r2SCAN meta-GGA gives a (211)-oriented Hg₂GeSiP₄ surface (I4̄, No. 82) a surface energy of 0.69 J/m².